First-principles data

1. orthorhombic ordered Hf0.25Zr0.75O2 (Pmm2, #25), +2.25% shear strain between [100] and [010]: SevenNet-0 (machine-learned potential) E_strained − E_unstrained 2.644 meV atom⁻¹, shear stress component 3.240 GPa
2. Zr2InB (P63/mmc): r²SCAN density 6.453 g/cc, average nearest-neighbour interatomic distance 2.592 angstrom, unit-cell edge length a 3.453 angstrom, unit-cell parameter c 15.36 angstrom, average distance from the B site to its 6 nearest neighbors 2.379 angstrom
3. WS2, two-dimensional (2D) nanosheet, +6% uniaxial strain along a shortest lattice vector: LDA calculated band-gap energy 0.00 eV
4. rhombohedral ordered Sc0.5In0.5N (R-3m, #166), +3% biaxial strain in the (11-20) plane: r²SCAN average volume per atom 12.5 A^3/atom
5. rhombohedral AlBiO3 (R3m, #160), +3% biaxial strain in the (0001) plane, other dimensions held: PBE+D3(BJ) calculated Eg^dir 3.076 eV
6. trigonal Ge2Ga2Se5 (P-3m1, #164): PET-OMAD-S (machine-learned potential) (remark: doubtful: it includes the strain energy of another functional's geometry) formation enthalpy -0.35 eV per atom
7. rhombohedral YLiTe2 (R-3m, #166): PET-OMat-S (machine-learned potential) formation enthalpy -1.32 eV per atom
8. trigonal Al2Zr4CN (P-3m1, #164), -1.2% biaxial strain in the (0001) plane: optB88-vdW average DOS within approximately ±0.2 eV of the Fermi level 0.383 states/eV per atom
9. W2Cu3Co3 (Amm2): PBEsol formation enthalpy 0.19 eV per atom
10. monoclinic Co3Pt2PdO6 (C2/m, #12), +2.4% biaxial strain in the (001) plane: PBEsol maximum distance from Pt to its first-shell neighbors 1.978 angstrom, lattice strain perpendicular to the (001) planes -1.250 %
11. trigonal Ga4In2As5Sb (P3m1, #156), +2% uniaxial strain along [11-20]: r²SCAN mean ε_trans -0.471 %
12. monoclinic ordered Zr0.5Ti0.5Si0.5Ge0.5 (Pm, #6), at 8 GPa: PET-OMAD-S (machine-learned potential) average volume per atom 15.4 A^3/atom
13. anatase HfO2: PBE0@PBE calculated Eg^dir 7.186 eV; vs measured: HfO2 (phase not stated): smallest direct gap 5.9 eV
14. triclinic ReMnS4 (P-1, #2), -0.75% uniaxial strain along [001]: PBE+D3(BJ) average volume per atom 16.8 A^3/atom
15. MoPBr (P-6m2): PBE+D3(BJ) average volume per atom 17.8 A^3/atom
16. Ga2S2Se (Imm2): PET-MAD-S 1.6 (machine-learned potential) (remark: without LO-TO splitting) ω_max(Γ) 332 cm⁻¹
17. SiO2 (P6222), at 2.5 GPa: TPSS (remark: doubtful) hole effective mass mh* harmonically averaged over directions 2.646 m₀
18. InScAl2Se6 (Cm): r²SCAN average volume per atom 24.3 A^3/atom
19. trigonal InBN2 (P3m1, #156): SCAN average volume per atom 10.4 A^3/atom
20. tetragonal Bi2LaO4Cl (P4/mmm, #123), on the lattice of YBi2O4Cl: PBEsol K0 102 GPa
21. 2H delafossite CoAgO2, +1.5% biaxial strain in the (0001) plane: PBEsol average volume per atom 10.9 A^3/atom
22. rhombohedral MoNb3O6 (R3, #146), -0.5% biaxial strain in the (0001) plane: PBEsol average DOS within approximately ±0.2 eV of the Fermi level 0.646 states/eV per atom, E_strained − E_unstrained 0.634 meV atom⁻¹, mean in-plane stress (negative in compression) -1.719 GPa
23. monoclinic CsH2SbO4 (P2_1, #4), -2.25% biaxial strain in the (001) plane, other dimensions held: PBE (remark: doubtful) hole effective mass mh* harmonically averaged over directions 8.546 m₀
24. Pb2ZrTiO6 (Pmm2), -1.2% biaxial strain in the (010) plane: HSE06 calculated band-gap energy 3.66 eV
25. tetragonal ordered Rb1.5K1.5AuO (P-4m2, #115), +2.4% uniaxial strain along [110]: PBE0@PBE calculated Eg^dir 2.288 eV
26. rhombohedral ordered Mg0.4Cd0.6Se0.2Te0.8 (R3m, #160): vdW-DF-cx hole effective mass mh* harmonically averaged over directions 0.273 m₀
27. monoclinic W2VCN2 (Cm, #8), +1.5% biaxial strain in the (010) plane: PBE average volume per atom 10.0 A^3/atom
28. ordered MoSe0.5Te1.5, two-dimensional (2D) nanosheet, +1% uniaxial strain in its plane, at right angles to a shortest lattice vector, other dimensions held: HSE06 calculated band-gap energy 1.72 eV
29. monoclinic GaAuCa6 (C2/m, #12): PBE average volume per atom 33.3 A^3/atom
30. orthorhombic Co4MoTi (Pmma, #51): PBEsol calculated band-gap energy 0.00 eV
31. tetragonal Al2Th3 (P4/mbm, #127), +1.5% biaxial strain in the (001) plane: r²SCAN lowest zone-center optical phonon frequency (negative if imaginary) 42.36 cm⁻¹
32. tetragonal ordered Ge0.25Si0.75 (P-4m2, #115), -1% biaxial strain in the (100) plane: GW (G₀W₀@PBE) calculated band-gap energy 0.80 eV